Computed values

When neutral Y_Ta in M'-yttrium tantalate (supercell size: 24 atoms, reference: pure elements) is calculated with RPBE (remark: doubtful: it includes the strain energy of another functional's geometry), the formation enthalpy is 4.29 eV. When a (11-20) slab of Al3InN4 (P3m1, no. 156) (film thickness 8.0 Å) is calculated with HSE06@PBE, the computed minimum direct band gap is 2.523 eV. We ran DFT (PBEsol) on 4H-BaMnO3 (P63/mmc) (remark: not the ground state) and found that its computed largest gap near EF is 0.216 eV and its computed gap between the highest occupied and lowest unoccupied levels is 0.216 eV. We ran DFT (r2SCAN) on Zn_Mn (site 1 of 2) in trimanganese tetraoxide (I41/amd, no. 141) (with 16.7% zinc) (remark: not the ground state) and found that its total spin moment per cell is 21 μB and its maximum site-projected spin moment is 4.416 μB. When a (11-20) slab of AuInSb2 (R3m, no. 160) (film thickness 9.0 Å) is calculated with DFT (PBE), the surface formation energy is 0.31 J/m^2. We ran DFT (PBE) on Ba3O9SnZr2 (Cmmm, no. 65) and found that its cell volume per atom is 14.9 A^3/atom. When AuCu3-type Ga3Lu is calculated with DFT (PBEsol), the avg. Fermi velocity vF is 7.909 10⁵ m/s. We ran PW91 on AlGa2InO6 (R3, no. 146) and found that its cell volume per atom is 10.4 A^3/atom. Measurements on Cu2ZnSnS4 (I-4) find a = 5.427 Å (tetragonal). When kesterite copper zinc tin sulfide is calculated with DFT (PBE), the cell parameter a is 5.473 angstrom and the length of lattice vector c is 10.93 angstrom. When an isolated sheet of GeSe4Sn is calculated with RPBE, the valence band maximum below the vacuum level is 5.78 eV. When neutral Va_Ge in wurtzite GeSi (P63mc, no. 186) (cell size N_atoms = 48) is calculated with DFT (PBE), the computed gap between the highest occupied and lowest unoccupied levels is 0.000 eV. We ran DFT (r2SCAN) on PdSi2Ti (Pmc21, no. 26) and found that its density of electronic states g(E) within roughly 0.2 eV on either side of the Fermi level is 0.388 states/eV per atom.